TiTc2 (No. 139) was studied in r²SCAN, where its enthalpy of formation equals -0.40 eV/atom.